Calculated properties

We ran transition-state theory on r²SCAN+rVV10 on the reaction Co(C5H5)(CO)* + H2 → Co(C5H5)(CO)(H2) (which leaves the surface, with the co-reactant's H-H bond parted) on amorphous Si3N4 with 4.3 NH2 and 4.3 NH per nm², carrying the product of CoCp(CO)2 → Co(C5H5)(CO)* + CO (1.16 nm² supercell, gas pressure 10 Pa) (remark: not checked against measurements; a structure isn't fully relaxed; its edge-sharing tetrahedra may be unusually reactive; one patch of a glass that a learned potential made; the precursor's own reaction is doubtful; the slab has a lower form) and found that its Arrhenius activation energy for desorption of the gaseous product at 250 °C is 0.44 eV, its log10 of the prefactor of desorption of the gaseous product in s⁻¹ at 250 °C is 16.9 and its log10[k_des(product) (s⁻¹)] at 250 °C is 12.6.